Simulation summary

crystal	space group	functional	remark	formation energy from the elements [eV per atom]
Ir6Zn3ZrAl2	Immm	r²SCAN+SOC	-	-0.7
TiNb₂Ga	P4₂/mmc	GGA-PBEsol	-	-0.3
MgCd₂Te₃	Cmc2₁	MACE-MPA-0 (machine-learned potential)	-	-0.6
Ti3B2	P4/mbm	HSE06	-	-0.6
Mg₆GeO₈	Fm-3m	BLYP+D3	doubtful: it includes the strain energy of another functional's geometry	-2.8
SrHg2Ge2	I4/mmm	rev-vdW-DF2	-	-0.2
BaMgGa₃	I-4m2	GGA-PBEsol	-	-0.4
TiHf₂B₆	P6/mmm	r²SCAN-L	-	-1.0